Calculated properties

A (001) slab of open-framework silicon (Si24) (19.0 Å film with H-terminated surfaces) was studied in DFT-HSE06, where its calculated bandgap energy equals 1.12 eV. In the lab, bulk Si (open-framework Si24, Cmcm) shows a band gap of 1.3 eV (quasidirect).
Sb2Se2Te (R3m, #160) was studied in HSE06@PBE (remark: doubtful: the step to a band edge, which was taken from another method's bands, may not hold here), where its calculated bandgap energy equals 0.21 eV.